Calculated properties

Compound	Symmetry	Theory	Result
rhombohedral K3Na3NiF8	R-3m, #166	r2SCAN+U	effective mass of electrons 5.40 m_e
monoclinic Ag2AuGa8	C2/m, #12	r²SCAN	n(Ag 4d) per atom summed over filled states 9.7; centre of gravity of the occupied Ag 4d states with respect to the Fermi energy -5.26 eV; n(Au 5d) per atom summed over filled states 9.5; centre of gravity of the occupied Au 5d states with respect to the Fermi energy -5.64 eV; n(Ga 4s) per atom summed over filled states 1.2; centre of gravity of the occupied Ga 4s states with respect to the Fermi energy -6.11 eV
cubic ZrRhAs	F-43m, #216	HSE06	calculated smallest direct band-gap energy E_g,dir 1.98 eV; calculated E_g^SOC 1.66 eV
monoclinic MgHfAu6	C2/m, #12	r²SCAN	magnitude of the Hf quadrupole coupling constant 418 MHz; highest NQR transition frequency for Hf 83.7 MHz
Mg6PdGa	I4/mmm	r²SCAN	bulk resistivity times mean free path along the axis where the product is largest 16.1 ×10⁻¹⁶ Ω m²
hexagonal BaGe3	P63/mmc, #194	r²SCAN	closest Ge–Ge contact distance 2.58 Å; nearest-neighbour Ba–Ge distance 3.46 Å
monoclinic C13H9Cu2IN4	P21/m, #11	r2SCAN+rVV10	mean Bader charge on copper atoms 0.61 e; mean Bader charge on carbon atoms 0.22 e; mean Bader charge on nitrogen atoms -1.06 e; mean Bader charge on hydrogen atoms 0.09 e; mean Bader charge on iodine atoms -0.57 e
monoclinic MnTiS4	P2/m, #10	r2SCAN+rVV10	effective mass of electrons 0.92 m_e